Computed values

crystal; space group; system; functional; remark; highest Γ-point phonon frequency [1/cm]
As2S2Se; R-3m; on the lattice of Sb2S2Se; rVV10; without LO-TO splitting; 238
K3Br2Cl; Cmcm; -; r2SCAN meta-GGA; without LO-TO splitting; 162